Simulation summary

1. MnGeO4 (Cmmm, No. 65), T = 300 K: r2SCAN+U frequency below which heat is carried (50%) 133 cm-1, frequency below which heat is carried (90%) 306 cm-1
2. AuPb2I7 (P-1, No. 2): r2SCAN+rVV10 volume 38.4 Å³ per atom